DFT results

Calculations on fluorinated monoclinic ZrO2(001), with 7.5 bridging F per nm², after adsorbing 7.5 HF per nm² (1.07 nm² cell) with rev-vdW-DF2//r²SCAN+rVV10 (remark: a rebuilt layer, which a real surface needn't reach) yield a surface-modification-induced change in vacuum level relative to the electrostatic potential at the slab center of -0.24 eV. Calculations on the aqueous reaction H3PO4 + Ge(OH)3(NH2) → NH3 + P(O)(OH)2(OGe(OH)3) (undissociated molecules at 1 mol/L in pure water, no explicit solvent) with ωB97M-V/C-PCM//B3LYP-D4 (remark: checked against only a few measurements) yield a Gibbs free energy of reaction at 25 °C of -18.8 kJ/mol. With r2SCAN meta-GGA, we obtain for Li2AgSn (No. 216) (r2SCAN structure) a product of bulk resistivity and electron mean free path, ρ₀λ, for constant mean free path of 12.2 ×10⁻¹⁶ Ω m². Calculations on CsCl-type YRh (r2SCAN structure) with LAK + Boltzmann transport with a constant mean free path (remark: not checked against measurements) yield a transverse orbital magnetoresistance ratio averaged over three axes for field times mean free path of 100 T nm of 3.5 %, a transverse orbital magnetoresistance ratio averaged over three axes for field times mean free path of 1000 T nm of 65 %, a three-axis-averaged longitudinal orbital magnetoresistance at Bλ = 100 T·nm of 0.30 % and a three-axis-averaged longitudinal orbital magnetoresistance at Bλ = 1000 T·nm of 3.8 %. Calculations on the gas-phase ion-pair formation e⁻ + Ge(CH2SiMe3)Cl3 → GeCl3⁻ + CH2SiMe3⁺ (rearranged) + e⁻ with B2GP-PLYP-D3(BJ)//ωB97X-D3(BJ) (remark: not checked against measurements) yield a minimum energy thermochemically required for the reaction at 0 K of 6.12 eV. With transition-state theory on HSE06-D3(BJ)//r²SCAN+rVV10 with a ωB97M-V cluster correction, we obtain for the etch step (*N)SnF3 + H2O(g) → *NH + SnF3(OH)(g) (H2O breaking the last Sn-N back bond; once the site has reacted with 2 HF; Sn in place of the reacting Si atom; the site also has a dative bond to *NH; the site also has a dative bond to *NH2) on β-Si3N4(0001) with 6.0 NH2 and 6.0 NH per nm² (1.50 nm² cell) (remark: r2SCAN+rVV10 missed its lab check on barriers; the products lie above the transition state) a log₁₀ of the barrier-crossing rate (s⁻¹ per free site) from the gas phase at 25 °C and 1 Torr of -15.6, a log₁₀ of the barrier-crossing rate (s⁻¹ per free site) from the gas phase at 250 °C and 1 Torr of -8.0, a log₁₀ of the barrier-crossing rate (s⁻¹ per free site) from the gas phase at 600 °C and 1 Torr of -3.8, a log10 of the rate constant in s⁻¹ for reaction from the adsorbed state at 25 °C of -13.1, a log10 of the rate constant in s⁻¹ for reaction from the adsorbed state at 250 °C of -2.3 and a log10 of the rate constant in s⁻¹ for reaction from the adsorbed state at 600 °C of 3.5. Calculations on an O atom (in C2H4O2; bonded to H and C; donating an H bond to O) of reacted acetic acid (turned into C3H7O2 (with CH3 from the slab, on Si)) on amorphous SiO2 with 2.1 OSiMe3 and 2.1 OH per nm² (coverage 0.69 per nm²) with HSE06 ΔSCF on r²SCAN+rVV10 geometries (remark: its lab check passed, but had no case like this; one small patch, and a learned potential made the glass; the surface is metastable, as it has a lower form; other products may be lower) yield an O 1s BE (vs. E_vac of the adsorbate-free surface, one-point calibration to experiment) of 537.26 eV and a ΔBE(O 1s) vs. the substrate peak of -0.28 eV. Calculations on C on Al's site next to interstitial H in alpha-Al2O3 (R-3c) (charge +1, spin 1/2, about C1 symmetry, nucleus: Al with 6 O at 1.76 to 2.17 Å, 3.14 Å from the atom with the most spin) with r²SCAN on HSE06 geometries (remark: this charge is never the stable one) yield a ²⁷Al quadrupolar coupling constant of 7.69 MHz and a ∫(ρ↑ − ρ↓) dV over the atom's Voronoi cell of 0.007 electrons. With ωB97M-V//ωB97X-D3(BJ), we obtain for gas-phase CO⁺ formation via e⁻ + Fe(C4H6)(CO) → Fe(C4H6) + CO⁺ + 2e⁻ (ligand: butadiene) (remark: not checked against measurements; spin-contaminated) a minimum energy thermochemically required for the reaction at 0 K of 15.70 eV. With vdW-DF2, we obtain for W(CO)6 adsorbed on bare cubic TaN(100), distorted (coverage 0.65 per nm², intact) (remark: the same calculation in r2SCAN+rVV10 missed its lab check; the clean slab has a lower form in this method; may include a relaxation of the slab itself; the thin slab distorts; the surface is metastable, as it has a lower form) an energy of adsorption, negative when adsorption is favorable of -1.44 eV. With scalar-relativistic PBE0, we obtain for a free pair of neutral nitrogen and germanium atoms (lowest electronic state found, relative to the separate atoms) (remark: not checked against measurements) a pair interaction energy at an interatomic distance of 0.125 Å of 10631.9 eV, a pair interaction energy at an interatomic distance of 0.15 Å of 7653.5 eV, a pair interaction energy at an interatomic distance of 0.2 Å of 4348.1 eV, a pair interaction energy at an interatomic distance of 0.25 Å of 2732.1 eV, a pair interaction energy at an interatomic distance of 0.3 Å of 1852.3 eV and a pair interaction energy at an interatomic distance of 0.35 Å of 1283.1 eV. With LAK on r²SCAN geometries, we obtain for a Zn atom (bonded to 4 O; 3.60 Å from the defect) at an O vacancy holding one H (charge +1; as H on metal; the missing O was bonded to 3 In and 1 Ga; nearest metals Ga at 1.7 Å, In at 2.3 Å, In at 2.6 Å, In at 2.7 Å and In at 3.3 Å) in a-In–Ga–Zn–O with cation ratio In:Ga:Zn = 3:1:1 (remark: such values missed their lab check; a learned potential made the glass) a zinc-67 quadrupolar coupling C_Q of 33.1 MHz.